Within r2SCAN ΔSCF on r2SCAN+rVV10 geometries, a B atom (in BF2; bonded to 2 F, and to C of the surface) of reacted BF3 (split into CH3BF2 (with CH3 from the slab, with no bond to the surface) and F (on Si)) on (111)-oriented silicon with its outermost atoms capped 1:1 by CH₃ (θ = 0.87 nm⁻²) (remark: not checked against measurements; other products may be lower; less sure, as electrons probably drifted into a level that the hole pulls down) is found to have a B 1s CLS relative to B coordinated to 3 F in an isolated BF₃ molecule of -4.52 eV and a B 1s core-level shift minus its initial-state part, relative to B bonded to 3 F in gas-phase BF₃ of -2.21 eV. C on N's site next to O on N's site in BN [F-43m] (charge 0, atom: B with 1 C at 1.52 Å, 2 N at 1.54 Å and 1 O at 1.74 Å, 1.5 Å from the defect) was studied in PBEsol ΔSCF on r2SCAN geometries (remark: such values missed their lab check, which had only other elements), where its B 1s core-level shift relative to the perfect crystal equals -0.41 eV. A nearest-neighbor B_Si–Zr_Si pair in quartz (silica) [P3₂21] (charge -1, atom: B with 4 O at 1.46 to 1.49 Å, part of the defect) was studied in PBEsol ΔSCF on r2SCAN geometries (remark: such values missed their lab check, which had only other elements), where its B 1s BE shift referenced to the boron-on-silicon defect with charge -1 equals -0.35 eV.